Simulation summary

AM05 gives Sc3Se2S2 (space group No. 12) (uniaxial [010] strain of +2%) a D(E) averaged from about 0.2 eV below to about 0.2 eV above EF of 0.454 states/eV per atom.

r2SCAN-L predicts that RuFeIr4 intermetallic (space group No. 47) has a D(E) averaged from about 0.2 eV below to about 0.2 eV above EF of 1.004 states/eV per atom, a spin polarization around the Fermi energy of -1.42 % and a largest single-site spin moment (m_max) of 2.526 Bohr magnetons.

LDA (VWN) predicts that PdNi2AgIn2 intermetallic (space group No. 65) has a D(E) averaged from about 0.2 eV below to about 0.2 eV above EF of 0.588 states/eV per atom.

DFT (LDA) predicts that Hf4BP3 (space group No. 221) has a D(E) averaged from about 0.2 eV below to about 0.2 eV above EF of 0.345 states/eV per atom.